{"formula": "N2 on acac-precovered Rh(111) (1.9 acac/nm²)", "case": "1.57 nm² cell, acac: acetylacetonate", "xc": "rev-vdW-DF2", "closest N(ads)–Rh(surf) contact [Å]": 1.92, "N–N bond distance in the adsorbate [Å]": 1.12}